Simulation summary

Calculations on a 2D sheet of Sr₂CuO₂I₂ with PBE+D3(BJ) yield a work function of 6.0 eV.

Calculations on a (112̄0)-oriented surface of CV₂ [P3̄m1] (thickness t = 4.3 Å) with DFT (PBEsol) yield a work function of 3.9 eV.

Calculations on a (010)-oriented surface of Hf₂ZrC₃ [Immm] (thickness t = 6.9 Å) with DFT (PBEsol) yield a work function of 4.0 eV.

Calculations on a 2D sheet of TiSTe [P3m1] (1 ML) with DFT (LDA) (remark: doubtful) yield a work function of 5.4 eV.

With r2SCAN+rVV10, we obtain for a (001)-oriented surface of NiAl₅ [P2/m] (thickness t = 19.4 Å) (remark: doubtful: the cells may differ in a second way, such as a distortion that only some of them made, so their differences needn't come from the stated change) a work function of 4.2 eV.

Calculations on the (001) surface of Pd2Ga [Pnma] (11.7 Å film) with r2SCAN+rVV10 yield a work function of 4.6 eV.

With DFT (LDA), we obtain for a (001)-oriented surface of WMo₂ [Fmmm] (thickness t = 13.3 Å) a work function of 4.5 eV.

With DFT (PBEsol), we obtain for the (10-10) surface of Nb2N3 [P-3m1] (7.8 Å film) a work function of 3.7 eV.

Calculations on the (110) surface of HfTiGe2Si2 [F222] (8.6 Å film) with DFT (PBEsol) yield a work function of 4.2 eV.

Calculations on a (0001)-oriented surface of ilmenite nickel titanate (thickness t = 4.5 Å) with DFT (PBEsol) (remark: doubtful) yield a work function of 2.2 eV.

With DFT (PBE), we obtain for a (010)-oriented surface of Hf₄CN [Cmmm] (thickness t = 11.3 Å) a work function of 3.4 eV.

Calculations on a (100)-oriented surface of LuZrSb [I4/mmm] (thickness t = 4.3 Å) with DFT (PBE) yield a work function of 3.7 eV.

Calculations on a (112̄0)-oriented surface of Li₄Ag₂InBi [R3m] (thickness t = 9.3 Å) with RPBE yield a work function of 3.5 eV.

With DFT (PBEsol), we obtain for a (111) thin film of molybdenum (approximately 8 Å thick, with W on the outermost Mo sites) a work function of 4.3 eV.

With DFT (PBEsol), we obtain for a (001)-oriented surface of TiNbN₂ [I4₁/amd] (thickness t = 6.4 Å) (remark: doubtful) a work function of 2.9 eV.

With DFT (LDA), we obtain for the (010) surface of CrSb2 [Pnnm] (6.8 Å film) a work function of 4.7 eV.

Calculations on a (010)-oriented surface of TiNbGe₄ [Amm2] (thickness t = 3.7 Å) with DFT (r2SCAN) yield a work function of 4.6 eV.

With RPBE, we obtain for a (001)-oriented surface of Ir₂Al₉ [P2₁/c] (thickness t = 13.1 Å) a work function of 4.3 eV.

With DFT (PBE), we obtain for a (112̄0)-oriented surface of IrCoSi₄ [R3̄m] (thickness t = 7.7 Å) a work function of 4.9 eV.

With DFT (r2SCAN), we obtain for a (010)-oriented surface of WMoGeSi₃ [Amm2] (thickness t = 6.8 Å) a work function of 4.3 eV.

With DFT (PBEsol), we obtain for a (110) thin film of TaAl (thickness ≈ 12 Å, indexed as {100} in the underlying cubic cell, Si substituted for the outermost Al) a work function of 3.8 eV.

With DFT (r2SCAN), we obtain for a (010)-oriented surface of PdNi₃Si₄ [P2₁/m] (thickness t = 3.4 Å) a work function of 4.6 eV.

Calculations on a (010)-oriented surface of ordered Hf₀.₅Ti₁.₅N [Amm2] (thickness t = 10.4 Å) with DFT (PBEsol) yield a work function of 3.7 eV.

With DFT (PBE), we obtain for a (110)-oriented surface of Fe₂Co [Cmme] (thickness t = 3.5 Å) a work function of 4.3 eV.

With DFT (LDA), we obtain for a (0001)-oriented surface of corundum vanadium sesquioxide [R3̄c] (thickness t = 7.1 Å) (remark: doubtful) a work function of 3.8 eV. Measurements on V2O3 (R-3c) find a work function of 4.9 eV (photoemission spectroscopy).

With DFT (PBE), we obtain for a (112̄0)-oriented surface of CoAg [P6̄m2] (thickness t = 5.4 Å) a work function of 4.3 eV.

With DFT (PBEsol), we obtain for a (010)-oriented surface of NbW [Cmme] (thickness t = 9.1 Å) a work function of 4.4 eV.

Calculations on the (010) surface of Co4HfZrSi4 [C2/m] (3.7 Å film) with RPBE yield a work function of 4.3 eV.

With PBE+D3(BJ), we obtain for a sheet of HfTeS2 [P21/m] (1 layer) a work function of 4.6 eV.

With rVV10, we obtain for the (001) surface of rock-salt ScC [Fm-3m] (13.9 Å film) a work function of 4.6 eV.

Calculations on the (110) surface of AuCdSb [F-43m] (11.8 Å film) with DFT (PBE) yield a work function of 4.5 eV.

Calculations on a (112̄0)-oriented surface of TiNbCN [R3m] (thickness t = 4.6 Å) with DFT (PBE) yield a work function of 3.8 eV.